Calculations on cubic ordered Si0.5Sn0.5 [Fm-3m, no. 225] with GGA-PBE (remark: without LO-TO splitting) yield a maximum zone-center phonon frequency (no LO-TO splitting) of 183 cm-1.
Calculations on W2CuAl5 [P4/mmm] (+1.6% uniaxial strain along [100]) with r²SCAN yield a volume of 14.5 Å³/atom.
Calculations on monoclinic ordered AlP0.5As0.5 [Cm, no. 8] (+1% [100] uniaxial strain, lateral dimensions fixed) with GGA-PBEsol yield a strain-induced change in total energy of 0.995 meV atom⁻¹ and a uniaxial stress σ (positive in tension) of 1.492 GPa.
Calculations on 2H-CuGaO2 ((0001) in-plane biaxial strain of +0.8%) with GGA-PBE yield a strain-induced change in total energy of 0.991 meV atom⁻¹ and an average in-plane stress (σxx + σyy)/2 (tensile > 0) of 2.008 GPa.